When Sc12Ni6Pt (space group Im-3) is calculated with r²SCAN (remark: metallic, and in good metals electrons carry most of the heat), the bulk-to-shear modulus ratio is 3.87, the compressional wave velocity is 4.81 km/s, the sound velocity v_T (shear mode) is 2.11 km/s, the mean sound velocity v_m is 2.38 km/s, the θ_D is 268 K and the minimum lattice thermal conductivity κ_min is 0.72 W/(m K).

When Zn2SnAs3 (space group Cc) is calculated with r2SCAN+rVV10 (remark: metallic, and in good metals electrons carry most of the heat), the bulk-to-shear modulus ratio is 3.11, the compressional wave velocity is 4.10 km/s, the sound velocity v_T (shear mode) is 1.95 km/s, the mean sound velocity v_m is 2.19 km/s, the θ_D is 227 K and the minimum lattice thermal conductivity κ_min is 0.54 W/(m K).

We ran r²SCAN on BaMg2InGe (space group I4mm) (remark: metallic, and in good metals electrons carry most of the heat) and found that its bulk-to-shear modulus ratio is 1.29, its compressional wave velocity is 4.35 km/s, its sound velocity v_T (shear mode) is 2.69 km/s, its mean sound velocity v_m is 2.96 km/s, its θ_D is 293 K and its minimum lattice thermal conductivity κ_min is 0.60 W/(m K).

When Sr4Se3S (space group P2/c) is calculated with r2SCAN+rVV10, the bulk-to-shear modulus ratio is 1.51, the compressional wave velocity is 4.58 km/s, the sound velocity v_T (shear mode) is 2.72 km/s, the mean sound velocity v_m is 3.01 km/s, the θ_D is 290 K and the minimum lattice thermal conductivity κ_min is 0.58 W/(m K).

We ran r²SCAN on ScRuAl3 (space group Pm-3m) (remark: metallic, and in good metals electrons carry most of the heat) and found that its bulk-to-shear modulus ratio is 1.63, its compressional wave velocity is 7.13 km/s, its sound velocity v_T (shear mode) is 4.14 km/s, its mean sound velocity v_m is 4.59 km/s, its θ_D is 541 K and its minimum lattice thermal conductivity κ_min is 1.3 W/(m K).

We ran r²SCAN on BaTaF7 (space group P21/m) and found that its bulk-to-shear modulus ratio is 1.91, its compressional wave velocity is 3.68 km/s, its sound velocity v_T (shear mode) is 2.04 km/s, its mean sound velocity v_m is 2.27 km/s, its θ_D is 277 K and its minimum lattice thermal conductivity κ_min is 0.72 W/(m K).

When Nb6Ir7Al16 (space group Fm-3m) is calculated with r²SCAN (remark: metallic, and in good metals electrons carry most of the heat), the bulk-to-shear modulus ratio is 1.89, the compressional wave velocity is 6.06 km/s, the sound velocity v_T (shear mode) is 3.37 km/s, the mean sound velocity v_m is 3.76 km/s, the θ_D is 452 K and the minimum lattice thermal conductivity κ_min is 1.2 W/(m K).

When CaMgCuGa (space group C2/m) is calculated with r²SCAN (remark: metallic, and in good metals electrons carry most of the heat), the bulk-to-shear modulus ratio is 1.79, the compressional wave velocity is 4.66 km/s, the sound velocity v_T (shear mode) is 2.63 km/s, the mean sound velocity v_m is 2.93 km/s, the θ_D is 317 K and the minimum lattice thermal conductivity κ_min is 0.73 W/(m K).

When Ba5LaPt4 (space group C2/m) is calculated with r²SCAN (remark: metallic, and in good metals electrons carry most of the heat), the bulk-to-shear modulus ratio is 2.06, the compressional wave velocity is 2.45 km/s, the sound velocity v_T (shear mode) is 1.33 km/s, the mean sound velocity v_m is 1.48 km/s, the θ_D is 131 K and the minimum lattice thermal conductivity κ_min is 0.25 W/(m K).

We ran r²SCAN on K2Cu5(OH)4Cl8·2H2O (space group Pc) and found that its bulk-to-shear modulus ratio is 2.19, its compressional wave velocity is 3.63 km/s, its sound velocity v_T (shear mode) is 1.94 km/s, its mean sound velocity v_m is 2.16 km/s, its θ_D is 259 K and its minimum lattice thermal conductivity κ_min is 0.68 W/(m K).

When Ni3CoSe4 (space group P-43m) is calculated with r²SCAN (remark: metallic, and in good metals electrons carry most of the heat), the bulk-to-shear modulus ratio is 2.23, the compressional wave velocity is 3.69 km/s, the sound velocity v_T (shear mode) is 1.95 km/s, the mean sound velocity v_m is 2.18 km/s, the θ_D is 245 K and the minimum lattice thermal conductivity κ_min is 0.60 W/(m K).

We ran r2SCAN+U on NiAlIrO6 (space group P-31c) (remark: metallic, and in good metals electrons carry most of the heat) and found that its bulk-to-shear modulus ratio is 1.76, its compressional wave velocity is 6.35 km/s, its sound velocity v_T (shear mode) is 3.61 km/s, its mean sound velocity v_m is 4.01 km/s, its θ_D is 557 K and its minimum lattice thermal conductivity κ_min is 1.6 W/(m K).

We ran r²SCAN on LaFeC2 (space group P41) (remark: metallic, and in good metals electrons carry most of the heat) and found that its bulk-to-shear modulus ratio is 1.65, its compressional wave velocity is 6.16 km/s, its sound velocity v_T (shear mode) is 3.57 km/s, its mean sound velocity v_m is 3.96 km/s, its θ_D is 490 K and its minimum lattice thermal conductivity κ_min is 1.3 W/(m K).

We ran r2SCAN+U on CoTiV4O12 (space group C2) and found that its bulk-to-shear modulus ratio is 1.62, its compressional wave velocity is 5.46 km/s, its sound velocity v_T (shear mode) is 3.18 km/s, its mean sound velocity v_m is 3.52 km/s, its θ_D is 441 K and its minimum lattice thermal conductivity κ_min is 1.2 W/(m K).

When BaMn2AsP (space group I4mm) is calculated with r²SCAN, the bulk-to-shear modulus ratio is 1.60, the compressional wave velocity is 4.28 km/s, the sound velocity v_T (shear mode) is 2.50 km/s, the mean sound velocity v_m is 2.77 km/s, the θ_D is 293 K and the minimum lattice thermal conductivity κ_min is 0.65 W/(m K).

When Sm5Ga3 (space group P4/ncc) is calculated with r²SCAN (remark: metallic, and in good metals electrons carry most of the heat), the bulk-to-shear modulus ratio is 2.06, the compressional wave velocity is 3.49 km/s, the sound velocity v_T (shear mode) is 1.90 km/s, the mean sound velocity v_m is 2.12 km/s, the θ_D is 210 K and the minimum lattice thermal conductivity κ_min is 0.45 W/(m K).

We ran r²SCAN on Ca2Rh3IrAs4 (space group P-4m2) (remark: metallic, and in good metals electrons carry most of the heat) and found that its bulk-to-shear modulus ratio is 3.34, its compressional wave velocity is 4.78 km/s, its sound velocity v_T (shear mode) is 2.21 km/s, its mean sound velocity v_m is 2.49 km/s, its θ_D is 284 K and its minimum lattice thermal conductivity κ_min is 0.75 W/(m K).

We ran r²SCAN on Fe2VAl (space group Fm-3m) and found that its bulk-to-shear modulus ratio is 1.46, its compressional wave velocity is 8.11 km/s, its sound velocity v_T (shear mode) is 4.85 km/s, its mean sound velocity v_m is 5.37 km/s, its θ_D is 712 K and its minimum lattice thermal conductivity κ_min is 2.0 W/(m K).

When Cl (space group Cmce) is calculated with r2SCAN+rVV10, the bulk-to-shear modulus ratio is 1.83, the compressional wave velocity is 3.03 km/s, the sound velocity v_T (shear mode) is 1.71 km/s, the mean sound velocity v_m is 1.90 km/s, the θ_D is 192 K and the minimum lattice thermal conductivity κ_min is 0.41 W/(m K). Experiment gives it a Debye temperature of 115 K (solid, calorimetric, fit at T near theta/2).

When Sr2FeScAsO3 (space group P4/nmm) is calculated with r²SCAN, the bulk-to-shear modulus ratio is 1.68, the compressional wave velocity is 5.67 km/s, the sound velocity v_T (shear mode) is 3.27 km/s, the mean sound velocity v_m is 3.63 km/s, the θ_D is 425 K and the minimum lattice thermal conductivity κ_min is 1.1 W/(m K).

When Sc8C3OS3 (space group R-3m) is calculated with r²SCAN (remark: metallic, and in good metals electrons carry most of the heat), the bulk-to-shear modulus ratio is 1.35, the compressional wave velocity is 8.30 km/s, the sound velocity v_T (shear mode) is 5.06 km/s, the mean sound velocity v_m is 5.59 km/s, the θ_D is 668 K and the minimum lattice thermal conductivity κ_min is 1.6 W/(m K).

We ran r²SCAN on TaNb6Rh (space group Amm2) (remark: metallic, and in good metals electrons carry most of the heat) and found that its bulk-to-shear modulus ratio is 2.78, its compressional wave velocity is 5.37 km/s, its sound velocity v_T (shear mode) is 2.65 km/s, its mean sound velocity v_m is 2.97 km/s, its θ_D is 342 K and its minimum lattice thermal conductivity κ_min is 0.88 W/(m K).

When Co4Zn5 (space group I4/mmm) is calculated with r²SCAN (remark: metallic, and in good metals electrons carry most of the heat), the bulk-to-shear modulus ratio is 2.23, the compressional wave velocity is 5.11 km/s, the sound velocity v_T (shear mode) is 2.70 km/s, the mean sound velocity v_m is 3.02 km/s, the θ_D is 390 K and the minimum lattice thermal conductivity κ_min is 1.1 W/(m K).

When CuZn2In (space group P21/m) is calculated with r²SCAN (remark: metallic, and in good metals electrons carry most of the heat), the bulk-to-shear modulus ratio is 5.75, the compressional wave velocity is 3.56 km/s, the sound velocity v_T (shear mode) is 1.34 km/s, the mean sound velocity v_m is 1.52 km/s, the θ_D is 178 K and the minimum lattice thermal conductivity κ_min is 0.54 W/(m K).